Computed values

At the PBEsol level, BaPdO3 (P63mc) shows a static dielectric constant κ of 14.9.

According to PBEsol, AgCdCsS2 (I-4m2, tetragonal) (remark: doubtful) has a static dielectric constant κ of 14.0.

At the PBEsol level, CaCl6Sn (P312, trigonal) shows a static dielectric constant κ of 7.8.

According to PBEsol, BaO8TiV2 (P-3m1, trigonal) has a static dielectric constant κ of 20.6.